Within PET-OMAD-S (machine-learned potential), rhombohedral BeCd$_3$SeTe$_3$ [R3m, #160] is found to have a compression modulus of 46 GPa.